H2O adsorbed on Mo(110), with half a layer of O in threefold hollows (2×1), coverage 0.89 per nm², intact by RPBE -> shortest adsorbate–surface O–Mo distance 2.46 angstrom